HSEsol predicts that the orthorhombic ordered HgSe0.5Te0.5(1 1 0) surface (Pmc2_1, #26) (3.9 Å thick layer) has a calculated smallest valence-to-conduction band gap at the same k-point of 1.562 eV.
PET-OMat-S (machine-learned potential) gives orthorhombic AgCuIn4 intermetallic (Cmme, #67) (remark: doubtful: it relaxed to a cell whose proportions differ from the given one's by over 8%; without LO-TO splitting) a highest optical phonon frequency at Γ of 156 cm⁻¹.
DFT-HSE06 predicts that an isolated sheet of ScBiSb2Se2Te4 has a conduction band minimum below the vacuum level of 4.25 eV.
DFT (LDA) predicts that TiCoNiSi2 (I-4m2) (remark: doubtful: it includes the strain energy of another functional's geometry) has an E_f of -0.65 eV per atom.